Computed values

We ran HISS+SOC on K2HgPbO4 [#10] (remark: without LO-TO splitting) and found that its highest-frequency Γ mode without LO–TO splitting is 520 cm⁻¹.
We ran vdW-DF2 on PdSnS4 [#12] and found that its E_form is -0.35 eV atom⁻¹.
When LiHTe [#11] is calculated with RPA@r²SCAN (remark: doubtful: it includes the strain energy of another functional's geometry), the E_form is -0.41 eV atom⁻¹.
We ran DFT (PBEsol) on InBiS2 [#12] (at 4 GPa) and found that its length of lattice vector a is 16.63 angstrom, its b-axis length is 3.651 angstrom, its c is 6.231 angstrom, its crystal density is 6.818 g cm⁻³, its average nearest-neighbor distance is 2.589 angstrom and its distance from sulfur to the closest atom in its first coordination shell is 2.552 angstrom.
When GaAl5N5P [#156] is calculated with HSE12, the calculated Eg is 0.00 eV.
We ran HSE06 hybrid DFT on ZrTaAu8 [#65] and found that its calculated Eg is 0.00 eV.
When Ni3S2 [#155] is calculated with HISS, the lowest q = 0 optical phonon frequency ν_opt (minus sign if imaginary) is 187.5 cm⁻¹.
We ran MACE-MPA-0 (machine-learned potential) on MoRh2 [#63] (remark: without LO-TO splitting) and found that its highest-frequency Γ mode without LO–TO splitting is 201 cm⁻¹.
We ran DFT-LDA on Sc2AuGa3 [#156] and found that its average volume per atom is 17.4 Å³/atom.
When TaRu2 [#194] is calculated with DFT-LDA, the calculated Eg is 0.00 eV.
When 1T-TiS2 [#164] (+2.4% shear strain between [1-100] and [11-20]) is calculated with r²SCAN+D3(BJ) (remark: doubtful: the gap is so narrow that the bands may be crossed or inverted), the calculated smallest direct gap is 0.493 eV.
We ran r²SCAN+SOC on LaPd4Au [#65] and found that its average volume per atom is 18.9 Å³/atom.
When RbK4CuO2Te [#123] (on the lattice of RbK4CuO2Se) is calculated with DD-r²SCANH, the calculated smallest direct gap is 3.960 eV.
We ran DFT (PBEsol) on Bi2S2Te [#12] (-1.5% uniaxial strain along [100]) and found that its calculated Eg is 1.06 eV.
We ran DFT (PBEsol) on CoCu2Ni [#12] and found that its average volume per atom is 10.8 Å³/atom.
When Al4NPAs2 [P-42m] is calculated with HSE06 hybrid DFT (remark: without LO-TO splitting), the highest-frequency Γ mode without LO–TO splitting is 511 cm⁻¹.
We ran TM on TiGe2O6 [#162] and found that its hole eff. mass (directional harmonic avg.) is 1.009 m_0.
We ran r²SCAN+SOC on Ta2AlC MAX phase [P63/mmc] and found that its density of states N(E) averaged over approximately EF ± 0.2 eV is 0.331 states/eV per atom.
When GaY2ScN4 [#8] is calculated with HSE06 hybrid DFT, the average volume per atom is 12.7 Å³/atom.
We ran DFT (PBEsol) on thortveitite-type Sc2Si2O7 (-2.4% biaxial strain in the (001) plane) and found that its static dielectric constant is 10.7.
We ran r2SCAN meta-GGA on Ti2TaVMn [#42] (remark: doubtful) and found that its highest phonon frequency at q = 0 for the cell used in the calculation is 252.1 cm⁻¹.
When Sr2Zn3Al5 [#115] is calculated with DFT (PBEsol) (remark: doubtful), the density of states N(E) averaged over approximately EF ± 0.2 eV is 0.314 states/eV per atom.
When Ga3Al2AsSb4 [#44] (+1.5% uniaxial strain along [010]) is calculated with DFT (PBEsol), the calculated smallest direct gap is 0.190 eV.
When Nb3W2V [#123] is calculated with SevenNet-0 (machine-learned potential), the elastic stiffness coefficient c44 is 23.20 GPa, the ν_VRH is 0.431, the polycrystalline P-wave velocity is 4.819 km/s, the polycrystalline shear wave velocity is 1.675 km/s and the elastic-constant Debye temperature TD is 222.0 K.